{"compound": "Co3Pt4Cu5", "space_group": "P3m1", "method": "HSE12s", "remark": "doubtful: the cell isn't fully relaxed", "net magnetization [μ_B/atom]": 0.62}